{"formula": "hexagonal Ti4SnC2Se", "sg": "P-6m2, no. 187", "xc": "HSE06 hybrid DFT", "density of states within about 0.2 eV of the Fermi level [states/eV per atom]": 0.349}
{"formula": "trigonal CMo2", "sg": "P-3m1, no. 164", "case": "under biaxial strain of +1.5% in the (10-10) plane, other dimensions fixed", "xc": "r2SCAN meta-GGA", "density of states within about 0.2 eV of the Fermi level [states/eV per atom]": 0.494, "mean Fermi velocity [10⁵ m/s]": 6.214, "energy relative to the unstrained cell [meV/atom]": 11.65, "mean in-plane stress, positive in tension [GPa]": 9.502}